We ran transition-state theory on r2SCAN+rVV10 on the reaction O-H* + Ru(C6H6)(chd) → O-Ru(chd)(C6H6·H)* (Ru(C6H6)(chd) = (benzene)(1,3-cyclohexadiene)ruthenium) on TiN(111), with a full layer of O in the places of the next N, and H on one O in three (0.93 nm² cell, gas at 10 Pa) (remark: this method missed its lab check on sticking probabilities; the product can fall back, so it assumes a further step that takes 1 s; with estimated vibrations) and found that its lg(r$_{net}$ / s⁻¹) per site, competing pathways excluded, T = 150 °C is -24.2, its lg(r$_{net}$ / s⁻¹) per site, competing pathways excluded, T = 250 °C is -22.4, its lg(r$_{net}$ / s⁻¹) per site, competing pathways excluded, T = 350 °C is -21.1 and its lg(r$_{net}$ / s⁻¹) per site, competing pathways excluded, T = 450 °C is -20.2.
We ran r2SCAN+rVV10 on the reaction HfCpCl3 → Hf(C5H5)Cl2* + Cl* (HfCpCl3 = trichloro(cyclopentadienyl)hafnium) at a full inhibitor layer of acetic acid (bound by AcOH → C2H3O2* + ½ H2; 6.7 per nm²) on bare Cu(111) (1.48 nm² cell) (remark: not checked against measurements; the inhibitors move aside, over an unknown barrier) and found that its adsorbed-product state energy with respect to the isolated reactants is -0.94 eV.
When tetrakis(dimethylamido)hafnium adsorbed on a full inhibitor layer of aniline (bound by aniline → C6H6N* + H*; 2.7 per nm²), less one molecule per cell, on pristine amorphous Al$_{2}$O$_{3}$ (A = 1.11 nm² per cell) is calculated with rev-vdW-DF2//r2SCAN+rVV10 (remark: not checked against measurements; one patch of a glass that a learned potential made), the adsorption energy for molecular (undissociated) adsorption, negative if favourable is -1.16 eV.
We ran transition-state theory on ωB97M-V//r2SCAN+rVV10 on the reaction Mo(CO)6 → Mo(CO)5* + CO on α-cristobalite SiO2(101) with 4.9 single silanols per nm² (1.63 nm² cell, gas at 10 Pa) (remark: r2SCAN+rVV10 missed its lab check on sticking probabilities) and found that its lg(r$_{net}$ / s⁻¹) per site, competing pathways excluded, T = 150 °C is -9.5, its lg(r$_{net}$ / s⁻¹) per site, competing pathways excluded, T = 250 °C is -7.7, its lg(r$_{net}$ / s⁻¹) per site, competing pathways excluded, T = 350 °C is -6.4 and its lg(r$_{net}$ / s⁻¹) per site, competing pathways excluded, T = 450 °C is -5.4.
We ran transition-state theory on ωB97M-V//r2SCAN+rVV10 on the reaction Hf(NEtMe)4 → HfC12H32N4(H)* (in which the surface's O-H bond parts, with what it took from the surface in brackets; Hf(NEtMe)4 = tetrakis(ethylmethylamido)hafnium) on a-HfO$_{2}$ (6.7 OH/nm²) (supercell area 1.19 nm², p$_{gas}$ = 10 Pa) (remark: r2SCAN+rVV10 missed its lab check on sticking probabilities; crowded by its periodic images; includes a rearrangement of the surface; one patch of a glass that a learned potential made; the product can fall back, so it assumes a further step that takes 1 s; with estimated vibrations) and found that its lg(r$_{net}$ / s⁻¹) per site, competing pathways excluded, T = 150 °C is 4.0, its lg(r$_{net}$ / s⁻¹) per site, competing pathways excluded, T = 250 °C is 4.1, its lg(r$_{net}$ / s⁻¹) per site, competing pathways excluded, T = 350 °C is 4.0 and its lg(r$_{net}$ / s⁻¹) per site, competing pathways excluded, T = 450 °C is 2.1.
We ran r2SCAN+rVV10 on the reaction MoCl5 → MoCl4* + Cl* at a full inhibitor layer of aniline (bound by aniline → C6H6N* + ½ H2; 4.0 per nm²), less one molecule per cell, on Ru(0001), with a quarter layer of O in hcp hollows (2×2) (1.76 nm² cell) and found that its length of the reacting Mo–Cl bond in the transition-state structure is 3.79 Å, its length of the reacting Mo–O bond in the transition-state structure is 1.95 Å and its length of the reacting Cl–Ru bond in the transition-state structure is 2.38 Å.
We ran rev-vdW-DF2//r2SCAN+rVV10 on the reaction [C5H7O2]* + Ru(tmm)(CO)3 → [C5H7O2]Ru(tmm)(CO)2* + CO (Ru(tmm)(CO)3 = tricarbonyl(trimethylenemethane)ruthenium) at a full inhibitor layer of acetylacetone (enol) (bound by Hacac + OH* → C5H7O2* + H2O; 2.5 per nm²), less one molecule per cell, on disordered RuO$_{2}$ on Ru(0001) with an OH density of 3.8 nm⁻² (ruthenium native-oxide model) (A = 1.57 nm² per cell) (remark: not checked against measurements; a structure isn't fully relaxed; from a constrained structure, not a true saddle; its electronic state is in doubt; one patch of a glass that a learned potential made; the true top may be higher) and found that its ΔE$_{TS}$ (vs. separated reactants) is 1.96 eV.
We ran RPBE//r2SCAN+rVV10 on the reaction Ru(EtCp)2 → Ru(EtCp)* + EtCp* (Ru(EtCp)2 = bis(ethylcyclopentadienyl)ruthenium) on bare (111) face of rhodium (A = 0.99 nm² per cell) (remark: r2SCAN+rVV10 missed its lab check on barriers; a higher saddle may lie on the way; crowded by its periodic images; its electronic state is in doubt; r2SCAN+rVV10's magnetism here may be an artefact) and found that its ΔE$_{TS}$ (vs. separated reactants) is 0.87 eV.
When the reaction MoO2Cl2 → MoO2Cl* + Cl* at a full inhibitor layer of butanethiol (bound by BuSH → C4H9S* + H*; 3.6 per nm²), less one molecule per cell, on CoSi$_{2}$(111) (bare, Si-Co-Si termination) (A = 1.10 nm² per cell) is calculated with rev-vdW-DF2//r2SCAN+rVV10 (remark: not checked against measurements), the ΔE$_{TS}$ (vs. separated reactants) is -1.68 eV, the energy barrier with respect to the adsorbed state is 0.29 eV, the inhibitor-induced shift in transition-state energy (inhibited minus uninhibited surface, each at its best site) is 0.87 eV and the adsorbed-product state energy with respect to the isolated reactants is -1.77 eV.
We ran r2SCAN+rVV10 on the reaction HfCp(NMe2)3 → C11H22HfN3* + H* (by C-H scission; HfCp(NMe2)3 = (cyclopentadienyl)tris(dimethylamido)hafnium) on bare (111) face of iridium (A = 1.02 nm² per cell) (remark: crowded by its periodic images) and found that its C–H separation at the saddle point for the bond that breaks is 1.32 Å, its lower bound on the saddle-point imaginary frequency is 508 cm-1 and its zero-point energy correction to the transition-state energy relative to the separated reactants is -0.13 eV.
When the reaction MoF6 → MoF5* + F* at a full inhibitor layer of 3-hexyne (bound by hexyne → C6H9* + ½ H2; 3.3 per nm²) on bare (110) face of molybdenum (A = 1.54 nm² per cell) is calculated with r2SCAN+rVV10, the net Bader charge of the reacting F atom at the TS is -0.73 e.
We ran transition-state theory on r2SCAN+rVV10 on TaCl5 adsorbed on a full inhibitor layer of butanethiol (bound by BuSH → C4H9S* + ½ H2; 6.1 per nm²), less one molecule per cell, on bare W(110) (1.48 nm² cell, gas at 10 Pa) (remark: not checked against measurements; it binds more strongly between the inhibitors; rates may be too high at low temperature; the adsorbed precursor is ionized, so this holds only at about one per cell; the reference layer relaxed to a lower form; with estimated vibrations) and found that its log10 θ$_{eq}$ of the intact molecule at 400 °C, neglecting reactions is -6.2.
We ran transition-state theory on HSE06-D3(BJ)//r2SCAN+rVV10 on the reaction N-H* + Ru(EtCp)(NC4H4) → N-Ru(NC4H4)* + EtCpH (Ru(EtCp)(NC4H4) = (ethylcyclopentadienyl)(pyrrolyl)ruthenium) on amorphous Si$_{3}$N$_{4}$ with 4.3 NH$_{2}$ and 4.3 NH per 100 Å² of surface (supercell area 1.16 nm², p$_{gas}$ = 10 Pa) (remark: r2SCAN+rVV10 missed its lab check on sticking probabilities; a structure isn't fully relaxed; its edge-sharing tetrahedra may be unusually reactive; one patch of a glass that a learned potential made; the product can fall back, so it assumes a further step that takes 1 s; the slab has a lower form) and found that its lg(r$_{net}$ / s⁻¹) per site, competing pathways excluded, T = 350 °C is -19.2 and its lg(r$_{net}$ / s⁻¹) per site, competing pathways excluded, T = 450 °C is -16.0.
When AsH3 adsorbed on 2×1-reconstructed Ge(100) with both atoms of each dimer terminated by one H apiece (A = 1.28 nm² per cell) is calculated with transition-state theory on ωB97M-V//r2SCAN+rVV10 (remark: not checked against measurements), the log10 of the molecular desorption rate constant in s⁻¹ at 150 °C is 12.1, the log10 of the molecular desorption rate constant in s⁻¹ at 250 °C is 12.5, the log10 of the molecular desorption rate constant in s⁻¹ at 350 °C is 12.8 and the log10 of the molecular desorption rate constant in s⁻¹ at 450 °C is 13.0.
We ran transition-state theory on r2SCAN+rVV10 on H2 adsorbed on amorphous MoO3 with 4.1 OH per nm² (a model of molybdenum's native oxide), carrying the product of Mo(MeCp)(CO)2(NO) → Mo(MeCp)(CO)(NO)* + CO (1.46 nm² cell, gas at 10 Pa) (remark: not checked against measurements; one patch of a glass that a learned potential made; the precursor's own reaction is doubtful) and found that its log10 θ$_{eq}$ of the intact molecule at 250 °C, neglecting reactions is -7.9.
When the reaction Mo(NtBu)2(NMe2)* + H2 → MoH(NtBu)2* + HNMe2 on Cu2O(100) with 5.6 bridging OH per nm² (a model of copper's native oxide), carrying the product of O-H* + Mo(NtBu)2(NMe2)2 → O-Mo(NtBu)2(NMe2)* + HNMe2 (A = 1.43 nm² per cell) is calculated with HSE06-D3(BJ)//r2SCAN+rVV10 (remark: not checked against measurements), the adsorbed-product state energy with respect to the isolated reactants is -0.14 eV, the ΔE, separated reactants → separated products is 0.76 eV and the energy required to desorb the gaseous product is 0.90 eV.
When the initial uptake of bis(ethylcyclopentadienyl)ruthenium with no inhibitor on bare Ir(111) versus methylated amorphous SiO$_{2}$ (a model of SiOCH), with 2.8 Si-CH$_{3}$ and 1.4 OH per nm² (precursor partial pressure 10 Pa) is calculated with transition-state theory on optB88-vdW//r2SCAN+rVV10 (no better than guessing on published processes) (remark: r2SCAN+rVV10 missed its lab check on sticking probabilities; first steps on ideal surfaces, not a film's selectivity; one patch of a glass that a learned potential made; the limits are for a further step that takes 1 s or no time; the slab may have a lower form; this approach missed its lab check on selectivity; uptake on Ir(111) may be too high; uptake on SiOCH may be too high), the lower bound on the orders of magnitude by which uptake is faster on Ir(111) than on SiOCH at 150 °C is 14.4 and the upper limit of the log10 uptake-rate ratio Ir(111)/SiOCH at 150 °C is 18.1.
When the reaction RuCp2 → Ru(C5H5)* + C5H5* (RuCp2 = bis(cyclopentadienyl)ruthenium) on a-InGaZnO$_{4}$ (6.9 OH/nm²) (supercell area 1.16 nm², p$_{gas}$ = 10 Pa) is calculated with transition-state theory on HSE06-D3(BJ)//r2SCAN+rVV10 (remark: r2SCAN+rVV10 missed its lab check on sticking probabilities; one patch of a glass that a learned potential made; other bonds change too; the product can fall back, so it assumes a further step that takes 1 s; the saddle may be that of another motion; the slab has a lower form; with estimated vibrations), the lg(r$_{net}$ / s⁻¹) per site, competing pathways excluded, T = 150 °C is -27.0, the lg(r$_{net}$ / s⁻¹) per site, competing pathways excluded, T = 250 °C is -24.4, the lg(r$_{net}$ / s⁻¹) per site, competing pathways excluded, T = 350 °C is -22.7 and the lg(r$_{net}$ / s⁻¹) per site, competing pathways excluded, T = 450 °C is -21.4.